With HSE06+D3(BJ), we obtain for ordered GeS0.5Se1.5 (Cm, #8) a computed widest gap in the density of states around E_F of 2.156 eV and a computed occupied-unoccupied gap of 2.156 eV.
Calculations on a neutral S vacancy (next to 1 Ag and 3 Cr) in Ag2Cr3TaS8 (R-3m) (28-atom cell) with r2SCAN meta-GGA yield a computed widest gap in the density of states around E_F of 0.588 eV and a computed occupied-unoccupied gap of 0.588 eV.
Calculations on Na on the Ba site in Ba2GeO4 (I4/mmm, #139) (1 in 10) with revTPSS yield a computed widest gap in the density of states around E_F of 2.801 eV and a computed occupied-unoccupied gap of 0.000 eV.
With TM, we obtain for a neutral vacant Te site in a sheet of WMoSe2Te2 (36-atom cell) a computed widest gap in the density of states around E_F of 0.985 eV and a computed occupied-unoccupied gap of 0.985 eV.
Calculations on B substituting for Ge in Ni2GeO4 (Fd-3m) (1 in 4) with vdW-DF2 yield a computed widest gap in the density of states around E_F of 0.496 eV and a computed occupied-unoccupied gap of 0.000 eV.
With HISS, we obtain for In5GaP6 (Cm) a computed widest gap in the density of states around E_F of 1.811 eV and a computed occupied-unoccupied gap of 1.811 eV.
With PBE0-1/3, we obtain for RbMgCrF6 (P312, #149) a computed widest gap in the density of states around E_F of 8.233 eV, a computed occupied-unoccupied gap of 8.233 eV and a maximum local spin moment of 2.603 μB.
Calculations on Cr on the Ga site in GaP (1 in 27) with M05-2X (remark: doubtful: the run may have ended in a false, metastable or unconverged electronic or spin state) yield a computed widest gap in the density of states around E_F of 3.996 eV, a computed occupied-unoccupied gap of 3.996 eV, a net spin magnetization integrated over the cell of 1 μB and a maximum local spin moment of 1.320 μB. When undoped GaP (zincblende, F-43m) is measured, the band gap is 2.3 eV (300 K).
Calculations on a neutral H interstitial in Hf2S3Se (P3m1) (24-atom cell) with HSE06+D3(BJ) (remark: doubtful) yield a computed widest gap in the density of states around E_F of 0.753 eV.
With DFT (PBEsol), we obtain for Cs2LaBiSe4 (P2/m, #10) a computed widest gap in the density of states around E_F of 1.692 eV and a computed occupied-unoccupied gap of 1.692 eV.
With vdW-DF-cx, we obtain for a neutral Li antisite on the Cu site in Li5CuO4 (C2/m, #12) (40-atom cell) a computed widest gap in the density of states around E_F of 2.304 eV and a computed occupied-unoccupied gap of 0.245 eV.
With HISS, we obtain for a neutral Cl antisite on the Br site in a sheet of ZrBrCl (36-atom cell) a computed widest gap in the density of states around E_F of 1.670 eV and a computed occupied-unoccupied gap of 1.670 eV.
Calculations on Br substituting for I in Ba2AgO6I (R-3) (1 in 4) with r2SCAN meta-GGA (remark: doubtful) yield a computed widest gap in the density of states around E_F of 0.761 eV and a computed occupied-unoccupied gap of 0.547 eV.
Calculations on Ag on the Cd site in Sr2PbO4-type Cd2SnO4 (1 in 8) with HSE06 hybrid DFT yield a computed widest gap in the density of states around E_F of 1.709 eV, a computed occupied-unoccupied gap of 1.709 eV, a net spin magnetization integrated over the cell of 1 μB and a maximum local spin moment of 0.485 μB.
Calculations on a neutral Te antisite on the Se site (next to 6 Pb) in Pb3SnSe2Te2 (R3m, #160) (32-atom cell) with HSE06 hybrid DFT yield a computed widest gap in the density of states around E_F of 0.676 eV and a computed occupied-unoccupied gap of 0.676 eV.
Calculations on 3R-CuAlO2 with r2SCANh yield a computed widest gap in the density of states around E_F of 3.184 eV and a computed occupied-unoccupied gap of 3.184 eV.
Calculations on Ag on the Mg site (next to 1 S and 3 Se) in Mg2Cd3S2Se3 (Cm, #8) (1 in 6) with r2SCAN+D3(BJ) yield a computed widest gap in the density of states around E_F of 1.621 eV and a computed occupied-unoccupied gap of 0.000 eV.
With HSE06 hybrid DFT, we obtain for Ga substituting for Sn in Cu2CdSnS2Se2 (Fmm2) (1 in 4) (remark: doubtful) a computed widest gap in the density of states around E_F of 0.988 eV.
With r2SCAN0, we obtain for CdHg3S2Te2 (R3m) a computed widest gap in the density of states around E_F of 0.501 eV and a computed occupied-unoccupied gap of 0.501 eV.
With DFT-LDA, we obtain for neutral interstitial S in Rb2As2SSe3 (P1, #1) (32-atom cell) a computed widest gap in the density of states around E_F of 1.428 eV and a computed occupied-unoccupied gap of 1.428 eV.
Calculations on Ga2SiS (I-42d, #122) with WC yield a computed widest gap in the density of states around E_F of 1.296 eV and a computed occupied-unoccupied gap of 1.296 eV.
Calculations on K2AlH5 (P4/mmm, #123) with HSE06 hybrid DFT yield a computed widest gap in the density of states around E_F of 3.294 eV and a computed occupied-unoccupied gap of 3.294 eV.
Calculations on Hg on the Cd site (site 1 of 4) in Cd2Zn2S3Se (R3m, #160) (1 in 12) with HSE06 hybrid DFT yield a computed widest gap in the density of states around E_F of 1.407 eV and a computed occupied-unoccupied gap of 1.407 eV.
With DFT (PBEsol), we obtain for InGa2AlP4 (Pmm2, #25) a computed widest gap in the density of states around E_F of 1.423 eV and a computed occupied-unoccupied gap of 1.423 eV.
With r2SCAN+rVV10, we obtain for Cl on the S site (site 1 of 2) in ordered Hg0.5Zn0.5S (Pna21, #33) (1 in 16) a computed widest gap in the density of states around E_F of 1.042 eV and a computed occupied-unoccupied gap of 0.000 eV.
Calculations on Hf2SnGeO8 (Pmmm) with HSE06@PBE yield a computed widest gap in the density of states around E_F of 3.736 eV and a computed occupied-unoccupied gap of 3.736 eV.
With r2SCAN meta-GGA, we obtain for 2H-LiTaS2 a computed widest gap in the density of states around E_F of 0.883 eV and a computed occupied-unoccupied gap of 0.883 eV.
Calculations on CaAl2O4 (P21/m) with OFR2 yield a computed widest gap in the density of states around E_F of 5.177 eV and a computed occupied-unoccupied gap of 5.177 eV.
With DFT (PBEsol), we obtain for neutral interstitial Ca in Ca6ZrSe8 (Fm-3m, #225) (30-atom cell) (remark: doubtful: the moment doesn't fit the electron count, so bands are partly filled on this k-mesh) a computed widest gap in the density of states around E_F of 1.166 eV and a computed occupied-unoccupied gap of 0.000 eV.
With HSE06 hybrid DFT, we obtain for Hf on the Bi site in GeBi2Te4 (R-3m, #166) (1 in 8) a computed widest gap in the density of states around E_F of 1.142 eV and a computed occupied-unoccupied gap of 0.000 eV. Measurements on undoped GeBi2Te4 (R-3m) find a band gap of 0.2 eV (0 K).
With HSE03, we obtain for a neutral Cd vacancy (site 1 of 2) in CdO (P63mc) (32-atom cell) a computed widest gap in the density of states around E_F of 0.385 eV, a computed occupied-unoccupied gap of 0.054 eV and a maximum local spin moment of 0.526 μB. Measurements on undoped CdO (Fm-3m) find an optical gap of 2.1 eV (mostly optical values, may exceed electronic gap).
Calculations on Y2GeO5 (C2/c, #15) with GW (G0W0@r2SCAN) yield a computed widest gap in the density of states around E_F of 6.091 eV and a computed occupied-unoccupied gap of 6.091 eV.